Crystal, Space group, Theory, Remark, Result
Rb2NaFeF6, Fm-3m, r2SCAN+U, -, highest lattice vibrational frequency 531 1/cm; maximum ωLO(Γ) 530 1/cm; average phonon wavenumber 222 1/cm; Debye temperature ΘD based on the mean phonon frequency ⟨ω⟩ 425 K; largest frequency gap in the phonon band structure 54 1/cm; energy of zero-point lattice vibrations 41.2 meV atom⁻¹
AgCuIn2Se4, I-42m, r2SCAN+rVV10, "may be too low, without LO-TO splitting", highest lattice vibrational frequency 230 1/cm
Sm2BiO2, I4/mmm, DFT-r2SCAN, "has imaginary modes; may be too low, without LO-TO splitting", highest lattice vibrational frequency 583 1/cm
Na3ErCl6, P21/c, r2SCAN+rVV10, -, highest lattice vibrational frequency 301 1/cm; maximum ωLO(Γ) 301 1/cm; average phonon wavenumber 145 1/cm; Debye temperature ΘD based on the mean phonon frequency ⟨ω⟩ 278 K; largest frequency gap in the phonon band structure 7 1/cm; energy of zero-point lattice vibrations 27.0 meV atom⁻¹
ZnNiFe4O8, R3m, r2SCAN+U, -, highest lattice vibrational frequency 664 1/cm; average phonon wavenumber 351 1/cm; Debye temperature ΘD based on the mean phonon frequency ⟨ω⟩ 673 K; largest frequency gap in the phonon band structure 0 1/cm; energy of zero-point lattice vibrations 65.2 meV atom⁻¹; cv at 298 K 0.569 kJ/(kg K)
cubic Rb2Te, -, r2SCAN+rVV10, -, highest lattice vibrational frequency 113 1/cm; maximum ωLO(Γ) 113 1/cm; average phonon wavenumber 67 1/cm; Debye temperature ΘD based on the mean phonon frequency ⟨ω⟩ 128 K; largest frequency gap in the phonon band structure 0 1/cm; energy of zero-point lattice vibrations 12.5 meV atom⁻¹
Cu2HfTeSeS, C2/m, DFT-r2SCAN, -, highest lattice vibrational frequency 315 1/cm; maximum ωLO(Γ) 315 1/cm; average phonon wavenumber 154 1/cm; Debye temperature ΘD based on the mean phonon frequency ⟨ω⟩ 295 K; largest frequency gap in the phonon band structure 32 1/cm; energy of zero-point lattice vibrations 28.6 meV atom⁻¹
BiAl2SbO8, Cmmm, DFT-r2SCAN, -, highest lattice vibrational frequency 793 1/cm; maximum ωLO(Γ) 781 1/cm; average phonon wavenumber 420 1/cm; Debye temperature ΘD based on the mean phonon frequency ⟨ω⟩ 806 K; largest frequency gap in the phonon band structure 0 1/cm; energy of zero-point lattice vibrations 78.2 meV atom⁻¹
Dy3CuSnSe7, P63, DFT-r2SCAN, -, highest lattice vibrational frequency 265 1/cm; maximum ωLO(Γ) 265 1/cm; average phonon wavenumber 130 1/cm; Debye temperature ΘD based on the mean phonon frequency ⟨ω⟩ 249 K; largest frequency gap in the phonon band structure 29 1/cm; energy of zero-point lattice vibrations 24.1 meV atom⁻¹
Sc2VO4(AsO4), I-4m2, DFT-r2SCAN, -, highest lattice vibrational frequency 977 1/cm; maximum ωLO(Γ) 964 1/cm; average phonon wavenumber 407 1/cm; Debye temperature ΘD based on the mean phonon frequency ⟨ω⟩ 780 K; largest frequency gap in the phonon band structure 258 1/cm; energy of zero-point lattice vibrations 75.6 meV atom⁻¹
Ag2ScGaSe4, I-4, r2SCAN+rVV10, -, highest lattice vibrational frequency 308 1/cm; maximum ωLO(Γ) 308 1/cm; average phonon wavenumber 140 1/cm; Debye temperature ΘD based on the mean phonon frequency ⟨ω⟩ 268 K; largest frequency gap in the phonon band structure 28 1/cm; energy of zero-point lattice vibrations 26.0 meV atom⁻¹
Cs5GeAs3, Pnma, r2SCAN+rVV10, -, highest lattice vibrational frequency 291 1/cm; maximum ωLO(Γ) 291 1/cm; average phonon wavenumber 89 1/cm; Debye temperature ΘD based on the mean phonon frequency ⟨ω⟩ 171 K; largest frequency gap in the phonon band structure 65 1/cm; energy of zero-point lattice vibrations 16.5 meV atom⁻¹
popovite (Cu5O2(AsO4)2), -, DFT-r2SCAN, -, highest lattice vibrational frequency 869 1/cm; maximum ωLO(Γ) 869 1/cm; average phonon wavenumber 362 1/cm; Debye temperature ΘD based on the mean phonon frequency ⟨ω⟩ 695 K; largest frequency gap in the phonon band structure 69 1/cm; energy of zero-point lattice vibrations 67.4 meV atom⁻¹
TiGeSi, Cmcm, DFT-r2SCAN, -, highest lattice vibrational frequency 381 1/cm; average phonon wavenumber 239 1/cm; Debye temperature ΘD based on the mean phonon frequency ⟨ω⟩ 458 K; largest frequency gap in the phonon band structure 0 1/cm; energy of zero-point lattice vibrations 44.4 meV atom⁻¹; cv at 298 K 0.448 kJ/(kg K)
CuPtPS2, Cmc21, DFT-r2SCAN, "may be too low, without LO-TO splitting", highest lattice vibrational frequency 489 1/cm
Ba2Se3, C2/m, r2SCAN+rVV10, -, highest lattice vibrational frequency 185 1/cm; maximum ωLO(Γ) 185 1/cm; average phonon wavenumber 99 1/cm; Debye temperature ΘD based on the mean phonon frequency ⟨ω⟩ 190 K; largest frequency gap in the phonon band structure 0 1/cm; energy of zero-point lattice vibrations 18.4 meV atom⁻¹
Sr8RhSi2O14, C2, DFT-r2SCAN, -, highest lattice vibrational frequency 975 1/cm; maximum ωLO(Γ) 968 1/cm; average phonon wavenumber 330 1/cm; Debye temperature ΘD based on the mean phonon frequency ⟨ω⟩ 633 K; largest frequency gap in the phonon band structure 186 1/cm; energy of zero-point lattice vibrations 61.3 meV atom⁻¹
Ba2InIrO6, Fm-3m, DFT-r2SCAN, "has imaginary modes; may be too low, without LO-TO splitting", highest lattice vibrational frequency 771 1/cm
AgGaGeS4, I-4, DFT-r2SCAN, -, highest lattice vibrational frequency 411 1/cm; maximum ωLO(Γ) 411 1/cm; average phonon wavenumber 213 1/cm; Debye temperature ΘD based on the mean phonon frequency ⟨ω⟩ 408 K; largest frequency gap in the phonon band structure 69 1/cm; energy of zero-point lattice vibrations 39.6 meV atom⁻¹
Bi2Cu2O2SeS, P4mm, DFT-r2SCAN, -, highest lattice vibrational frequency 505 1/cm; maximum ωLO(Γ) 504 1/cm; average phonon wavenumber 177 1/cm; Debye temperature ΘD based on the mean phonon frequency ⟨ω⟩ 341 K; largest frequency gap in the phonon band structure 33 1/cm; energy of zero-point lattice vibrations 33.0 meV atom⁻¹
KNH2SO3, Pbcm, DFT-r2SCAN, -, highest lattice vibrational frequency 3492 1/cm; maximum ωLO(Γ) 3492 1/cm; average phonon wavenumber 789 1/cm; Debye temperature ΘD based on the mean phonon frequency ⟨ω⟩ 1514 K; largest frequency gap in the phonon band structure 1797 1/cm; energy of zero-point lattice vibrations 146.8 meV atom⁻¹
MnH2C6O4S, C2/c, r2SCAN+rVV10, -, highest lattice vibrational frequency 3240 1/cm; average phonon wavenumber 790 1/cm; Debye temperature ΘD based on the mean phonon frequency ⟨ω⟩ 1515 K; largest frequency gap in the phonon band structure 1588 1/cm; energy of zero-point lattice vibrations 146.8 meV atom⁻¹; cv at 298 K 0.786 kJ/(kg K)
α-PbO2, Pbcn, DFT-r2SCAN, "may be too low, without LO-TO splitting", highest lattice vibrational frequency 625 1/cm
Ag6V2O5(AsO4)2, C2/c, DFT-r2SCAN, -, highest lattice vibrational frequency 907 1/cm; maximum ωLO(Γ) 905 1/cm; average phonon wavenumber 320 1/cm; Debye temperature ΘD based on the mean phonon frequency ⟨ω⟩ 613 K; largest frequency gap in the phonon band structure 84 1/cm; energy of zero-point lattice vibrations 59.5 meV atom⁻¹